First-principles data

With HISS, we obtain for Ta2Co3NiSi4 [C222] (on the lattice of Hf2Co3NiSi4) a density of states within about 0.2 eV of the Fermi level of 0.317 states/eV per atom.
With hybrid DFT (HSE06), we obtain for tetragonal La2PdHgSb2O2 [P-4m2, No. 115] a density of states within about 0.2 eV of the Fermi level of 0.205 states/eV per atom.
Calculations on rhombohedral HgMg2S2Se [R3m, No. 160] with SCAN0 yield a calculated smallest direct gap of 2.447 eV.
Calculations on layered LiCrO2 (under uniaxial strain of +1.6% in the [0001] direction) with WC (remark: not the ground state) yield an electron effective mass of 1.16 m_e.